| Formula | Symmetry | System | Method | Mean Se 3d5/2 core-level shift due to screening [eV] |
|---|---|---|---|---|
| ArH₂Se₄Ti | No. 31 | element: Se | r2SCAN | 0.69 |